Simulation summary

trigonal IrSc₆Te₂ (space group P31m, trigonal), P incorporated on the Te sublattice (PTe), 1 in every 12 substituted by r2SCAN+SOC (remark: doubtful: it includes the strain energy of another functional's geometry) => substitution energy -0.60 eV